Simulation summary

Al5P3As2 in Imm2
functional: DFT-PBEsol
calculated E_g: 1.20 eV

SnGe3Pb8 in P3m1
functional: DFT-PBEsol
remark: without LO-TO splitting
maximum zone-center phonon frequency (no LO-TO splitting): 168 cm-1

Br3ClKNa2Tl in #6
functional: PBEsol+D3(BJ)
remark: doubtful: it includes the strain energy of another functional's geometry
formation energy per atom: -1.63 eV atom⁻¹

Si3Sn in #160, (0001) in-plane biaxial strain of -1.6%
functional: SevenNet-l3i5 (machine-learned potential)
strain energy: 4.796 meV/atom
mean in-plane stress (negative in compression): -2.033 GPa